{"formula": "pristine (-111) facet of monoclinic-phase HfO2", "case": "ordered monolayer of the phosphonic acid C2H7O3P (R-PO(OH)2 → RPO3H* + H*, R = ethyl, H* on a surface anion)", "xc": "r²SCAN+rVV10 on rev-vdW-DF2 geometries", "remark": "not checked against measurements; a small difference, which magnifies errors; at one density or more, a proton has passed between the heads, so the equation gives their average form; at one density or more, protons moved, so the layer isn't quite the equation's product", "ΔE per added molecule (2.29 → 4.58 molecules/nm², ΔE < 0 favorable) [eV]": -2.1}